Simulation summary

Task: estimate the PET-OMat-S (machine-learned potential) result for TiReS3Te [P3m1] (remark: doubtful: it includes the strain energy of another functional's geometry).
Answer: formation energy -0.55 eV atom⁻¹

Task: estimate the r2SCAN result for ordered In0.5Ga0.5N [R-3m].
Answer: formation energy 0.01 eV atom⁻¹

Q: What does PBE give for Al3P2As [I-4m2]?
A: The formation energy is -0.58 eV atom⁻¹.

Q: What does revPBE give for MgNi2P [Pnma] (remark: doubtful: it includes the strain energy of another functional's geometry)?
A: The formation energy is -0.54 eV atom⁻¹.

Task: estimate the PET-OMat-S (machine-learned potential) result for ordered Sc0.5Ga0.5N [P-3m1].
Answer: formation energy -0.98 eV atom⁻¹

Task: estimate the r2SCAN result for LiAgCO3 [Pm] (remark: doubtful: it includes the strain energy of another functional's geometry).
Answer: formation energy -1.37 eV atom⁻¹

Task: estimate the PBE result for BaGe [Cmcm].
Answer: formation energy -0.62 eV atom⁻¹

Task: estimate the PBEsol result for CuAu2Sb2 [I4/mmm].
Answer: formation energy 0.30 eV atom⁻¹